Relaxed structures from a DFT study of Sc on Si's site at the threading edge (a-type) dislocation in SiC (P63mc)

They can include metastable forms and reference structures, such as a clean host or a free molecule. Learned potentials proposed many of the starting structures, and made any amorphous part.

The defect in the dipole's cell (C240ScSi239, net moment 1 μB), relaxed in r2SCAN:
480
Lattice="13.9724 -16.1839 0.0157 16.7774 16.1839 -0.0009 0 0 10.0766" pbc="T T T"
Si 19.754 -5.742 0.014
Si 3.01 -3.27 0.005
Si 8.908 -3.332 0.008
Si 11.859 -3.198 0.008
Si 18.048 -3.048 0.01
Si 9.955 -0.525 0.007
Si 23.334 -0.299 0.018
Si 4.047 2.111 0.01
Si 7.65 2.097 0.022
Si 4.81 -0.772 0.076
Si 7.118 -0.803 0.111
Si 19.178 -0.256 0.095
C 5.96 -3.472 1.849
C 16.834 2.41 1.841
C 19.699 2.615 1.823
C 14.838 -13.965 1.9
C 10.421 -11.256 1.891
C 13.491 -11.275 1.899
C 16.625 -11.309 1.909
C 8.997 -8.597 1.883
C 12.036 -8.607 1.894
C 15.117 -8.586 1.903
C 18.234 -8.561 1.91
C 21.332 -8.54 1.911
C 7.485 -6.011 1.876
C 10.506 -5.965 1.888
C 13.533 -5.903 1.898
C 16.622 -5.838 1.905
C 22.9 -5.762 1.906
C 19.764 -5.723 1.917
C 8.912 -3.369 1.884
C 3.024 -3.263 1.887
C 11.858 -3.225 1.897
C 14.895 -3.16 1.901
C 24.616 -3.082 1.907
C 18.03 -3.048 1.908
C 21.394 -2.945 1.899
C 7.304 -0.764 1.935
C 4.68 -0.679 1.926
C 1.835 -0.493 1.875
C 10.039 -0.547 1.886
C 12.978 -0.455 1.889
C 15.982 -0.379 1.884
C 26.521 -0.416 1.902
C 29.585 -0.445 1.899
C 23.412 -0.321 1.912
C 4.101 2.1 1.897
C 7.502 2.057 1.904
C 10.775 2.213 1.892
C 28.505 2.248 1.894
C 13.876 2.301 1.877
C 25.475 2.297 1.885
C 22.586 2.489 1.858
C 5.817 4.817 1.895
C 8.975 4.886 1.901
C 12.099 4.974 1.888
C 15.15 5.041 1.874
C 24.191 5.026 1.876
C 18.139 5.124 1.866
C 21.176 5.139 1.876
C 22.723 7.648 1.877
C 10.469 7.67 1.892
C 13.56 7.7 1.884
C 16.605 7.725 1.878
C 19.648 7.695 1.877
C 21.201 10.216 1.874
C 18.177 10.333 1.881
C 12.056 10.386 1.888
C 15.136 10.38 1.884
C 16.818 13.032 1.886
C 13.764 13.062 1.888
C 18.998 -0.122 1.967
Si 13.204 -14.86 2.528
Si 11.915 -12.163 2.527
Si 15.015 -12.182 2.525
Si 10.497 -9.494 2.525
Si 13.565 -9.493 2.528
Si 16.67 -9.49 2.528
Si 19.788 -9.508 2.528
Si 9.002 -6.861 2.523
Si 5.948 -6.819 2.521
Si 12.032 -6.837 2.526
Si 15.098 -6.78 2.529
Si 18.215 -6.708 2.532
Si 21.325 -6.68 2.535
Si 7.458 -4.295 2.515
Si 4.452 -4.249 2.514
Si 10.427 -4.214 2.522
Si 13.419 -4.114 2.527
Si 16.516 -4.022 2.534
Si 22.981 -3.951 2.546
Si 26.143 -4.011 2.534
Si 19.719 -3.846 2.547
Si 5.982 -1.771 2.51
Si 8.735 -1.624 2.521
Si 3.193 -1.502 2.533
Si 11.58 -1.438 2.522
Si 14.57 -1.368 2.525
Si 24.91 -1.31 2.543
Si 27.999 -1.348 2.533
Si 17.644 -1.247 2.531
Si 5.706 0.981 2.472
Si 9.286 1.173 2.505
Si 2.366 1.257 2.506
Si 12.441 1.319 2.512
Si 15.47 1.396 2.507
Si 23.915 1.444 2.54
Si 26.915 1.355 2.529
Si 18.364 1.576 2.502
Si 4.207 3.917 2.502
Si 7.419 3.895 2.501
Si 10.592 4.016 2.509
Si 13.679 4.089 2.51
Si 25.642 4.068 2.524
Si 16.686 4.165 2.507
Si 22.653 4.238 2.528
Si 19.656 4.316 2.517
Si 8.928 6.721 2.517
Si 12.035 6.775 2.515
Si 15.097 6.811 2.513
Si 24.231 6.763 2.522
Si 18.12 6.852 2.516
Si 21.179 6.853 2.521
Si 19.665 9.418 2.519
Si 10.484 9.487 2.518
Si 13.587 9.483 2.516
Si 16.638 9.475 2.518
Si 15.258 12.148 2.518
Si 18.269 12.081 2.52
Si 17.061 14.806 2.516
Si 21.905 -1.277 2.65
Si 21.087 1.867 2.629
C 5.961 -1.86 4.327
C 18.292 1.612 4.347
C 13.251 -14.865 4.427
C 11.936 -12.171 4.422
C 15.033 -12.186 4.425
C 10.505 -9.505 4.417
C 13.574 -9.499 4.423
C 16.677 -9.492 4.431
C 19.791 -9.52 4.437
C 9.003 -6.875 4.407
C 12.032 -6.851 4.418
C 5.945 -6.831 4.401
C 15.096 -6.786 4.429
C 18.22 -6.712 4.439
C 21.329 -6.687 4.442
C 4.446 -4.277 4.387
C 7.458 -4.327 4.391
C 10.422 -4.241 4.406
C 13.397 -4.13 4.421
C 16.5 -4.028 4.436
C 26.164 -4.017 4.435
C 8.761 -1.702 4.401
C 3.236 -1.524 4.408
C 11.535 -1.466 4.416
C 14.515 -1.384 4.419
C 28.051 -1.358 4.426
C 17.507 -1.316 4.385
C 24.956 -1.311 4.428
C 21.852 -1.232 4.427
C 5.649 1.059 4.416
C 9.259 1.173 4.422
C 2.403 1.261 4.417
C 12.384 1.308 4.416
C 26.961 1.344 4.422
C 15.41 1.377 4.404
C 23.954 1.416 4.416
C 21.085 1.662 4.381
C 4.21 3.926 4.412
C 7.409 3.867 4.415
C 10.576 4.005 4.414
C 13.657 4.075 4.409
C 25.655 4.054 4.417
C 16.661 4.167 4.402
C 22.658 4.203 4.403
C 19.651 4.299 4.395
C 8.922 6.708 4.419
C 12.03 6.764 4.415
C 15.09 6.807 4.407
C 18.116 6.845 4.399
C 21.176 6.84 4.398
C 24.233 6.753 4.407
C 19.663 9.406 4.397
C 10.489 9.475 4.422
C 13.595 9.477 4.413
C 16.645 9.47 4.405
C 15.283 12.14 4.41
C 18.288 12.071 4.4
C 17.113 14.791 4.412
C 22.989 -3.966 4.454
C 19.739 -3.819 4.452
Sc 19.626 -0.186 4.652
Si 14.871 -13.971 5.048
Si 10.435 -11.265 5.046
Si 13.507 -11.282 5.046
Si 16.633 -11.314 5.042
Si 8.998 -8.606 5.044
Si 12.04 -8.615 5.045
Si 15.119 -8.591 5.047
Si 18.236 -8.572 5.049
Si 7.481 -6.03 5.042
Si 10.5 -5.981 5.044
Si 13.523 -5.911 5.046
Si 5.956 -3.519 5.045
Si 8.902 -3.424 5.049
Si 3.049 -3.279 5.034
Si 11.828 -3.24 5.043
Si 14.857 -3.16 5.046
Si 4.795 -0.696 5.001
Si 12.914 -0.469 5.046
Si 15.952 -0.387 5.039
Si 26.589 -0.425 5.05
Si 23.475 -0.342 5.035
Si 7.497 2.014 5.039
Si 4.103 2.113 5.023
Si 10.753 2.205 5.037
Si 28.542 2.239 5.049
Si 13.846 2.282 5.036
Si 16.814 2.394 5.032
Si 22.576 2.451 5.039
Si 19.668 2.565 5.042
Si 5.817 4.804 5.032
Si 8.968 4.861 5.027
Si 12.091 4.959 5.031
Si 15.137 5.032 5.033
Si 24.192 5.016 5.044
Si 18.128 5.111 5.037
Si 21.172 5.118 5.035
Si 22.718 7.637 5.04
Si 10.472 7.653 5.034
Si 13.562 7.691 5.034
Si 16.606 7.716 5.035
Si 19.646 7.685 5.036
Si 21.198 10.202 5.039
Si 18.187 10.325 5.035
Si 12.07 10.377 5.037
Si 15.151 10.372 5.036
Si 16.852 13.023 5.036
Si 13.801 13.055 5.036
Si 21.332 -8.554 5.05
Si 16.617 -5.845 5.054
Si 22.915 -5.781 5.058
Si 19.763 -5.735 5.054
Si 24.65 -3.088 5.057
Si 18.006 -3.028 5.078
Si 21.441 -2.963 5.077
Si 7.277 -1.026 5.099
Si 9.969 -0.564 5.063
Si 1.913 -0.502 5.057
Si 29.652 -0.453 5.054
Si 25.507 2.284 5.051
C 14.86 -13.967 6.942
C 10.433 -11.251 6.932
C 13.5 -11.272 6.936
C 16.625 -11.307 6.938
C 9.003 -8.581 6.924
C 12.038 -8.598 6.932
C 15.116 -8.586 6.94
C 18.235 -8.576 6.947
C 21.333 -8.551 6.949
C 7.486 -5.999 6.916
C 10.497 -5.948 6.926
C 13.524 -5.898 6.936
C 16.618 -5.848 6.948
C 5.956 -3.498 6.906
C 8.874 -3.351 6.915
C 3.042 -3.277 6.904
C 11.82 -3.219 6.928
C 14.866 -3.164 6.936
C 5.134 -0.782 6.875
C 6.776 -0.808 6.888
C 2.034 -0.508 6.939
C 9.812 -0.55 6.94
C 12.88 -0.465 6.932
C 29.675 -0.451 6.942
C 15.925 -0.414 6.925
C 18.969 -0.356 6.896
C 26.593 -0.422 6.939
C 23.54 -0.343 6.915
C 4.104 2.115 6.927
C 7.585 2.089 6.936
C 10.796 2.227 6.933
C 28.534 2.245 6.938
C 13.877 2.291 6.925
C 16.872 2.35 6.918
C 25.509 2.296 6.935
C 22.62 2.54 6.895
C 19.736 2.571 6.904
C 5.828 4.796 6.933
C 8.993 4.898 6.923
C 12.108 4.982 6.924
C 15.162 5.032 6.919
C 18.153 5.12 6.913
C 24.201 5.052 6.921
C 21.177 5.172 6.9
C 10.471 7.678 6.93
C 13.566 7.704 6.924
C 16.611 7.729 6.917
C 19.645 7.711 6.911
C 22.722 7.67 6.915
C 21.197 10.224 6.912
C 18.182 10.34 6.914
C 12.056 10.394 6.931
C 15.146 10.386 6.923
C 16.848 13.034 6.919
C 13.78 13.065 6.925
C 19.756 -5.743 6.952
C 22.886 -5.746 6.957
C 18.008 -3.075 6.964
C 24.603 -3.069 6.952
C 21.329 -2.891 6.972
Si 4.582 -2.491 7.545
Si 17.371 0.548 7.521
Si 22.316 0.844 7.548
Si 21.183 3.476 7.546
Si 16.518 -13.11 7.57
Si 13.351 -13.05 7.569
Si 11.986 -10.37 7.566
Si 15.079 -10.389 7.567
Si 18.227 -10.431 7.569
Si 8.96 -10.315 7.565
Si 7.488 -7.713 7.563
Si 10.521 -7.703 7.565
Si 13.566 -7.689 7.566
Si 16.662 -7.669 7.569
Si 19.778 -7.612 7.57
Si 5.958 -5.181 7.563
Si 8.965 -5.096 7.567
Si 11.97 -5.003 7.564
Si 15.026 -4.961 7.566
Si 18.138 -4.883 7.571
Si 24.491 -4.87 7.57
Si 21.318 -4.779 7.576
Si 7.346 -2.546 7.569
Si 10.251 -2.33 7.564
Si 13.264 -2.254 7.561
Si 16.338 -2.193 7.562
Si 26.255 -2.196 7.569
Si 23.073 -2.091 7.572
Si 19.506 -2.037 7.575
Si 3.757 0.341 7.566
Si 8.094 0.336 7.586
Si 0.558 0.446 7.56
Si 11.243 0.451 7.567
Si 14.316 0.511 7.557
Si 25.146 0.529 7.567
Si 28.203 0.477 7.571
Si 20.092 0.865 7.552
Si 5.838 2.926 7.57
Si 9.127 3.09 7.557
Si 12.283 3.189 7.555
Si 15.328 3.247 7.55
Si 27.065 3.169 7.568
Si 24.119 3.321 7.558
Si 18.242 3.382 7.551
Si 7.388 5.771 7.554
Si 10.521 5.857 7.553
Si 13.614 5.914 7.553
Si 16.636 5.975 7.553
Si 19.652 5.994 7.555
Si 22.71 5.956 7.56
Si 21.187 8.512 7.558
Si 8.906 8.589 7.557
Si 12.021 8.594 7.555
Si 15.096 8.614 7.554
Si 18.14 8.595 7.554
Si 19.728 11.161 7.555
Si 13.634 11.285 7.555
Si 16.704 11.265 7.554
Si 18.424 13.903 7.555
Si 15.381 13.96 7.554
C 8.949 -10.31 9.447
C 7.491 -7.697 9.442
C 5.962 -5.15 9.434
C 8.982 -5.079 9.449
C 4.524 -2.476 9.428
C 7.403 -2.504 9.434
C 3.566 0.369 9.435
C 8.29 0.376 9.442
C 11.35 0.474 9.449
C 14.399 0.532 9.449
C 17.47 0.604 9.445
C 22.041 0.856 9.44
C 15.362 3.276 9.431
C 24.091 3.324 9.433
C 18.289 3.397 9.415
C 21.199 3.532 9.41
C 13.625 5.93 9.447
C 16.649 5.985 9.437
C 19.659 6.015 9.434
C 22.716 5.976 9.437
C 21.193 8.525 9.439
C 15.093 8.623 9.446
C 18.137 8.604 9.442
C 19.715 11.168 9.444
C 16.686 11.275 9.448
C 18.374 13.915 9.446
C 15.332 13.968 9.449
C 14.431 -15.726 9.46
C 16.487 -13.101 9.473
C 13.313 -13.04 9.464
C 11.971 -10.362 9.459
C 15.068 -10.381 9.468
C 18.226 -10.431 9.476
C 10.522 -7.695 9.453
C 13.567 -7.679 9.463
C 16.665 -7.662 9.471
C 19.776 -7.602 9.478
C 22.877 -7.587 9.476
C 11.986 -4.987 9.459
C 15.045 -4.949 9.465
C 18.153 -4.875 9.475
C 24.476 -4.861 9.471
C 21.316 -4.781 9.481
C 10.302 -2.306 9.453
C 13.315 -2.239 9.459
C 16.394 -2.183 9.466
C 26.207 -2.189 9.469
C 19.591 -2.067 9.512
C 23.024 -2.089 9.478
C 25.022 0.543 9.466
C 28.12 0.486 9.464
C 20.417 0.894 9.452
C 5.84 2.886 9.467
C 9.158 3.108 9.465
C 12.32 3.209 9.452
C 27.027 3.181 9.455
C 7.388 5.775 9.462
C 10.53 5.871 9.457
C 12.017 8.605 9.453
C 13.615 11.295 9.451
Si 16.929 2.372 10.048
Si 19.808 2.575 10.045
Si 14.81 -13.962 10.087
Si 13.479 -11.265 10.086
Si 16.608 -11.302 10.088
Si 10.413 -11.24 10.083
Si 8.996 -8.572 10.081
Si 12.033 -8.59 10.084
Si 15.111 -8.577 10.086
Si 18.232 -8.57 10.087
Si 21.332 -8.543 10.089
Si 7.486 -5.976 10.081
Si 10.506 -5.939 10.082
Si 13.535 -5.883 10.084
Si 16.626 -5.833 10.086
Si 22.884 -5.743 10.082
Si 5.956 -3.434 10.064
Si 14.907 -3.141 10.084
Si 24.574 -3.056 10.084
Si 21.317 -2.916 10.073
Si 1.904 -0.496 10.068
Si 12.974 -0.445 10.08
Si 16.037 -0.379 10.073
Si 26.495 -0.409 10.088
Si 29.592 -0.442 10.088
Si 10.854 2.24 10.078
Si 13.938 2.308 10.068
Si 25.454 2.31 10.08
Si 28.483 2.253 10.085
Si 22.559 2.535 10.059
Si 5.828 4.795 10.072
Si 9.009 4.911 10.077
Si 12.13 4.994 10.072
Si 15.182 5.043 10.066
Si 18.175 5.123 10.066
Si 24.183 5.053 10.075
Si 21.181 5.195 10.079
Si 10.476 7.685 10.072
Si 13.57 7.712 10.071
Si 16.615 7.732 10.072
Si 19.649 7.725 10.076
Si 22.726 7.683 10.078
Si 21.202 10.245 10.077
Si 18.172 10.344 10.076
Si 12.047 10.403 10.071
Si 15.134 10.393 10.073
Si 16.812 13.045 10.076
Si 13.746 13.076 10.073

The defect in the dipole's cell (C240ScSi239, charge -2, net moment 1 μB), relaxed in r2SCAN:
480
Lattice="13.9724 -16.1839 0.0157 16.7774 16.1839 -0.0009 0 0 10.0766" pbc="T T T"
Si 19.753 -5.73 0.013
Si 3.009 -3.275 0.006
Si 8.906 -3.332 0.009
Si 11.859 -3.196 0.008
Si 14.908 -3.138 0.01
Si 18.044 -3.046 0.016
Si 21.307 -2.891 0.013
Si 9.952 -0.522 0.006
Si 26.498 -0.406 0.014
Si 23.347 -0.292 0.034
Si 4.051 2.111 0.009
Si 7.653 2.099 0.021
Si 21.184 5.18 0.01
Si 16.811 13.042 0
Si 4.807 -0.775 0.076
Si 7.113 -0.803 0.11
Si 19.155 -0.252 0.097
C 16.829 2.414 1.845
C 19.737 2.562 1.842
C 14.846 -13.966 1.899
C 10.427 -11.254 1.89
C 13.495 -11.276 1.898
C 16.629 -11.311 1.907
C 8.996 -8.599 1.885
C 12.037 -8.607 1.893
C 15.116 -8.59 1.901
C 18.235 -8.561 1.907
C 21.333 -8.534 1.909
C 7.484 -6.013 1.877
C 10.503 -5.965 1.888
C 13.531 -5.905 1.897
C 16.617 -5.845 1.901
C 19.763 -5.715 1.914
C 22.894 -5.737 1.907
C 5.958 -3.477 1.85
C 8.907 -3.366 1.885
C 3.023 -3.268 1.888
C 11.852 -3.225 1.897
C 14.887 -3.164 1.902
C 18.015 -3.061 1.904
C 24.619 -3.076 1.907
C 21.381 -2.88 1.906
C 7.291 -0.762 1.936
C 4.675 -0.686 1.925
C 1.838 -0.495 1.875
C 10.028 -0.544 1.885
C 12.96 -0.454 1.888
C 15.947 -0.38 1.884
C 26.547 -0.415 1.902
C 29.596 -0.446 1.898
C 23.49 -0.313 1.908
C 18.869 -0.13 1.929
C 4.108 2.097 1.895
C 7.506 2.058 1.903
C 10.775 2.217 1.891
C 28.516 2.249 1.892
C 13.873 2.304 1.877
C 25.496 2.305 1.883
C 22.587 2.471 1.87
C 5.82 4.818 1.892
C 8.976 4.89 1.899
C 12.099 4.979 1.888
C 15.153 5.043 1.877
C 24.189 5.019 1.88
C 18.157 5.103 1.874
C 21.182 5.127 1.88
C 22.723 7.643 1.879
C 10.467 7.68 1.891
C 13.561 7.702 1.885
C 16.611 7.717 1.881
C 19.652 7.687 1.879
C 21.201 10.212 1.875
C 18.179 10.327 1.883
C 12.056 10.389 1.888
C 15.139 10.377 1.885
C 16.82 13.029 1.887
C 13.767 13.061 1.888
Si 13.209 -14.861 2.527
Si 11.917 -12.164 2.525
Si 15.018 -12.183 2.523
Si 10.498 -9.496 2.525
Si 13.565 -9.495 2.526
Si 16.673 -9.488 2.526
Si 19.791 -9.501 2.525
Si 9.001 -6.865 2.524
Si 5.948 -6.827 2.523
Si 12.032 -6.837 2.525
Si 15.098 -6.783 2.527
Si 18.217 -6.699 2.529
Si 21.324 -6.662 2.531
Si 4.45 -4.256 2.515
Si 7.456 -4.298 2.516
Si 10.425 -4.212 2.523
Si 13.418 -4.114 2.527
Si 16.516 -4.028 2.538
Si 26.134 -4.005 2.534
Si 22.952 -3.892 2.543
Si 19.719 -3.811 2.544
Si 5.975 -1.777 2.51
Si 8.727 -1.619 2.521
Si 3.191 -1.507 2.533
Si 11.571 -1.436 2.522
Si 14.557 -1.368 2.529
Si 24.917 -1.301 2.541
Si 28.006 -1.347 2.531
Si 5.72 0.971 2.469
Si 9.293 1.18 2.504
Si 2.371 1.254 2.504
Si 12.445 1.321 2.512
Si 15.474 1.392 2.513
Si 23.932 1.447 2.529
Si 26.922 1.354 2.528
Si 18.365 1.577 2.515
Si 4.211 3.916 2.499
Si 7.422 3.898 2.498
Si 10.595 4.021 2.508
Si 13.683 4.089 2.511
Si 25.643 4.067 2.522
Si 16.693 4.158 2.513
Si 22.647 4.198 2.53
Si 19.681 4.261 2.525
Si 8.928 6.73 2.514
Si 12.034 6.781 2.514
Si 15.099 6.808 2.515
Si 18.129 6.831 2.519
Si 21.181 6.833 2.525
Si 24.229 6.751 2.523
Si 19.666 9.407 2.521
Si 10.474 9.506 2.517
Si 13.585 9.485 2.516
Si 16.64 9.467 2.519
Si 15.257 12.146 2.518
Si 18.268 12.075 2.521
Si 17.064 14.803 2.516
Si 17.604 -1.271 2.558
Si 21.804 -1.052 2.621
Si 21.11 1.615 2.596
C 5.959 -1.863 4.328
C 13.255 -14.866 4.426
C 11.938 -12.173 4.421
C 15.035 -12.188 4.423
C 10.506 -9.505 4.416
C 13.572 -9.505 4.422
C 16.677 -9.494 4.428
C 19.793 -9.519 4.434
C 9.003 -6.875 4.407
C 12.029 -6.852 4.417
C 5.947 -6.83 4.403
C 15.088 -6.8 4.427
C 18.219 -6.714 4.436
C 21.327 -6.681 4.438
C 4.445 -4.28 4.388
C 7.458 -4.327 4.392
C 10.419 -4.24 4.406
C 13.392 -4.132 4.421
C 16.487 -4.064 4.439
C 26.163 -4.012 4.435
C 19.732 -3.817 4.448
C 8.756 -1.698 4.401
C 3.234 -1.527 4.408
C 11.531 -1.463 4.417
C 14.511 -1.383 4.422
C 28.054 -1.357 4.426
C 17.531 -1.328 4.388
C 24.955 -1.305 4.43
C 21.834 -1.21 4.437
C 5.653 1.053 4.413
C 9.26 1.177 4.421
C 2.406 1.259 4.415
C 12.383 1.31 4.416
C 26.965 1.345 4.422
C 15.41 1.374 4.408
C 23.958 1.419 4.413
C 18.301 1.644 4.353
C 21.084 1.651 4.397
C 4.213 3.924 4.41
C 7.412 3.869 4.413
C 10.577 4.009 4.412
C 13.658 4.076 4.41
C 25.659 4.055 4.417
C 16.66 4.172 4.407
C 22.662 4.203 4.406
C 19.663 4.311 4.4
C 8.922 6.712 4.417
C 12.03 6.768 4.414
C 15.089 6.811 4.409
C 18.117 6.845 4.402
C 21.183 6.844 4.402
C 24.236 6.752 4.408
C 19.664 9.404 4.399
C 10.487 9.481 4.421
C 13.594 9.481 4.414
C 16.645 9.469 4.406
C 15.283 12.14 4.41
C 18.287 12.068 4.401
C 17.114 14.79 4.412
C 22.988 -3.954 4.451
Sc 19.517 -0.207 4.7
Si 14.872 -13.972 5.046
Si 10.433 -11.268 5.045
Si 13.506 -11.285 5.044
Si 16.635 -11.313 5.039
Si 8.997 -8.609 5.044
Si 12.039 -8.617 5.044
Si 15.116 -8.595 5.044
Si 18.238 -8.566 5.045
Si 21.333 -8.541 5.046
Si 7.482 -6.032 5.043
Si 10.499 -5.981 5.044
Si 13.523 -5.912 5.044
Si 16.609 -5.852 5.049
Si 19.761 -5.712 5.046
Si 5.956 -3.522 5.046
Si 8.9 -3.421 5.048
Si 3.048 -3.283 5.035
Si 11.829 -3.239 5.042
Si 14.862 -3.163 5.04
Si 4.792 -0.7 5
Si 12.922 -0.472 5.043
Si 15.987 -0.414 5.022
Si 26.58 -0.426 5.047
Si 23.442 -0.344 5.027
Si 7.505 2.018 5.037
Si 4.106 2.111 5.02
Si 10.76 2.208 5.035
Si 28.54 2.236 5.047
Si 13.857 2.276 5.034
Si 25.498 2.28 5.048
Si 16.825 2.387 5.029
Si 22.555 2.439 5.029
Si 19.686 2.566 5.022
Si 5.821 4.808 5.029
Si 8.972 4.868 5.025
Si 12.096 4.961 5.03
Si 15.143 5.031 5.033
Si 24.189 5.009 5.043
Si 18.139 5.102 5.035
Si 21.176 5.114 5.034
Si 22.72 7.633 5.041
Si 10.472 7.662 5.032
Si 13.563 7.694 5.034
Si 16.609 7.712 5.035
Si 19.649 7.677 5.037
Si 21.198 10.197 5.04
Si 18.187 10.32 5.036
Si 12.067 10.383 5.036
Si 15.151 10.371 5.036
Si 16.85 13.021 5.036
Si 13.797 13.057 5.035
Si 22.912 -5.763 5.052
Si 24.642 -3.076 5.052
Si 17.969 -3.013 5.051
Si 21.444 -2.922 5.061
Si 7.272 -1.02 5.096
Si 9.97 -0.563 5.062
Si 1.912 -0.504 5.056
Si 29.649 -0.455 5.053
C 14.863 -13.968 6.941
C 10.436 -11.25 6.931
C 13.501 -11.273 6.934
C 16.627 -11.308 6.935
C 9.005 -8.582 6.925
C 12.039 -8.599 6.932
C 15.115 -8.589 6.938
C 18.235 -8.575 6.944
C 21.334 -8.545 6.946
C 7.487 -6 6.917
C 10.496 -5.948 6.926
C 13.522 -5.899 6.935
C 16.614 -5.854 6.946
C 19.754 -5.737 6.947
C 5.955 -3.5 6.908
C 3.042 -3.28 6.905
C 8.873 -3.35 6.915
C 11.818 -3.218 6.927
C 14.863 -3.165 6.935
C 5.133 -0.784 6.875
C 6.775 -0.808 6.888
C 2.035 -0.509 6.938
C 9.809 -0.547 6.94
C 12.875 -0.463 6.931
C 29.677 -0.451 6.941
C 15.921 -0.415 6.92
C 26.597 -0.42 6.938
C 18.956 -0.346 6.937
C 23.544 -0.338 6.916
C 4.106 2.114 6.924
C 7.587 2.09 6.934
C 10.796 2.23 6.931
C 28.538 2.245 6.936
C 13.876 2.293 6.924
C 25.513 2.298 6.933
C 16.868 2.354 6.921
C 22.623 2.54 6.897
C 19.738 2.576 6.904
C 5.83 4.798 6.93
C 8.994 4.902 6.921
C 12.109 4.986 6.923
C 15.162 5.034 6.921
C 18.155 5.118 6.915
C 24.205 5.051 6.922
C 21.182 5.171 6.904
C 10.47 7.683 6.928
C 13.566 7.706 6.925
C 16.612 7.727 6.919
C 19.647 7.708 6.913
C 22.725 7.668 6.917
C 21.198 10.221 6.913
C 18.183 10.337 6.916
C 12.056 10.398 6.93
C 15.146 10.386 6.924
C 16.848 13.033 6.92
C 13.781 13.067 6.925
C 22.884 -5.738 6.954
C 17.998 -3.076 6.955
C 24.603 -3.064 6.951
C 21.327 -2.882 6.967
Si 4.58 -2.494 7.545
Si 17.364 0.551 7.524
Si 13.351 -13.051 7.567
Si 16.52 -13.11 7.568
Si 11.985 -10.371 7.565
Si 15.08 -10.389 7.564
Si 18.229 -10.426 7.565
Si 8.958 -10.32 7.565
Si 7.488 -7.717 7.564
Si 10.521 -7.705 7.565
Si 13.567 -7.688 7.564
Si 16.661 -7.666 7.566
Si 19.778 -7.599 7.566
Si 22.878 -7.582 7.57
Si 5.958 -5.185 7.563
Si 8.965 -5.096 7.567
Si 11.971 -5.002 7.563
Si 15.028 -4.958 7.563
Si 18.134 -4.875 7.564
Si 24.488 -4.861 7.569
Si 21.314 -4.758 7.573
Si 7.345 -2.546 7.569
Si 10.252 -2.329 7.563
Si 13.267 -2.252 7.559
Si 16.341 -2.189 7.56
Si 26.251 -2.192 7.568
Si 23.067 -2.08 7.573
Si 19.49 -2.03 7.576
Si 3.757 0.341 7.565
Si 8.095 0.337 7.584
Si 0.557 0.445 7.559
Si 11.246 0.452 7.565
Si 14.322 0.509 7.552
Si 25.143 0.531 7.564
Si 28.201 0.476 7.569
Si 22.311 0.842 7.551
Si 20.092 0.871 7.562
Si 5.841 2.929 7.567
Si 9.131 3.094 7.555
Si 12.288 3.19 7.554
Si 15.333 3.245 7.551
Si 27.063 3.167 7.566
Si 24.115 3.315 7.56
Si 18.249 3.374 7.555
Si 21.184 3.467 7.55
Si 7.39 5.779 7.551
Si 10.524 5.863 7.552
Si 13.618 5.915 7.553
Si 22.71 5.949 7.563
Si 16.642 5.969 7.556
Si 19.656 5.985 7.558
Si 21.188 8.506 7.559
Si 12.021 8.599 7.554
Si 15.098 8.612 7.555
Si 18.142 8.589 7.556
Si 19.728 11.157 7.556
Si 13.633 11.287 7.554
Si 16.704 11.262 7.555
Si 18.423 13.901 7.555
Si 15.378 13.959 7.553
C 8.95 -10.311 9.448
C 7.492 -7.698 9.444
C 5.962 -5.152 9.435
C 4.523 -2.48 9.428
C 7.4 -2.505 9.435
C 3.568 0.368 9.434
C 8.284 0.376 9.441
C 11.343 0.477 9.447
C 14.389 0.535 9.445
C 17.449 0.612 9.441
C 22.043 0.848 9.448
C 15.36 3.278 9.433
C 24.093 3.322 9.435
C 18.295 3.391 9.423
C 21.203 3.524 9.416
C 13.626 5.933 9.448
C 16.654 5.981 9.441
C 19.663 6.01 9.438
C 22.719 5.973 9.439
C 21.194 8.522 9.441
C 15.096 8.622 9.448
C 18.139 8.601 9.444
C 19.715 11.165 9.446
C 16.688 11.273 9.449
C 18.375 13.913 9.446
C 15.334 13.968 9.449
C 14.436 -15.726 9.459
C 16.492 -13.101 9.471
C 13.318 -13.04 9.462
C 11.975 -10.361 9.458
C 15.07 -10.383 9.466
C 18.228 -10.431 9.473
C 10.522 -7.696 9.453
C 13.568 -7.679 9.462
C 16.665 -7.665 9.469
C 19.776 -7.598 9.474
C 22.876 -7.579 9.474
C 8.981 -5.078 9.45
C 11.985 -4.987 9.459
C 15.043 -4.95 9.464
C 18.148 -4.877 9.469
C 24.476 -4.856 9.471
C 21.313 -4.77 9.481
C 10.299 -2.305 9.453
C 13.311 -2.238 9.458
C 16.387 -2.181 9.466
C 26.21 -2.186 9.469
C 19.579 -2.067 9.51
C 23.027 -2.082 9.479
C 25.035 0.549 9.461
C 28.128 0.488 9.461
C 20.416 0.887 9.46
C 5.843 2.887 9.465
C 9.157 3.111 9.463
C 12.318 3.213 9.451
C 27.034 3.183 9.452
C 7.389 5.779 9.459
C 10.53 5.876 9.456
C 12.018 8.608 9.453
C 13.617 11.295 9.451
Si 14.814 -13.962 10.085
Si 13.481 -11.265 10.084
Si 16.612 -11.301 10.086
Si 10.415 -11.242 10.082
Si 8.996 -8.577 10.082
Si 12.035 -8.59 10.083
Si 15.113 -8.578 10.084
Si 18.235 -8.565 10.085
Si 21.332 -8.534 10.086
Si 7.486 -5.98 10.082
Si 10.506 -5.939 10.083
Si 13.537 -5.882 10.083
Si 16.628 -5.831 10.083
Si 22.877 -5.726 10.086
Si 5.955 -3.437 10.065
Si 24.568 -3.047 10.089
Si 1.905 -0.498 10.068
Si 12.972 -0.442 10.08
Si 16.031 -0.376 10.082
Si 29.594 -0.442 10.088
Si 10.856 2.243 10.076
Si 13.941 2.308 10.068
Si 25.457 2.31 10.08
Si 28.486 2.253 10.084
Si 16.932 2.371 10.056
Si 22.56 2.523 10.082
Si 19.816 2.56 10.071
Si 5.83 4.8 10.069
Si 9.01 4.916 10.075
Si 12.131 4.997 10.072
Si 15.186 5.041 10.069
Si 24.182 5.045 10.081
Si 18.183 5.109 10.076
Si 10.474 7.694 10.071
Si 13.57 7.713 10.072
Si 16.618 7.724 10.075
Si 19.652 7.715 10.08
Si 22.727 7.675 10.081
Si 21.202 10.239 10.079
Si 18.172 10.338 10.077
Si 12.043 10.408 10.072
Si 15.134 10.391 10.074
Si 13.744 13.078 10.074
